Calculations on LaAgSb in P-6m2 with r2SCAN yield a density of states within about 0.2 eV of the Fermi energy of 0.755 states/eV per atom, a mean carrier speed at the Fermi energy of 3.346 10⁵ m/s, a direction-averaged Drude plasma frequency of 3.162 eV, an in-plane Drude plasma frequency of 3.249 eV, a bare c-axis plasma frequency ωp,c of 2.980 eV and a directionally averaged resistivity–mean free path product of 18.66 10⁻¹⁶ Ω m².
Calculations on Pd5ZnSe in P4/mmm with AM05 yield a density of states within about 0.2 eV of the Fermi energy of 0.255 states/eV per atom.
With rev-vdW-DF2, we obtain for TiMo2Al in Ama2 a density of states within about 0.2 eV of the Fermi energy of 1.071 states/eV per atom.
Calculations on VTiSi2C4 in P3m1 with HSE06 (remark: doubtful: the average over energy may be far from the value at the Fermi level itself, and can even change the other way) yield a density of states within about 0.2 eV of the Fermi energy of 0.156 states/eV per atom.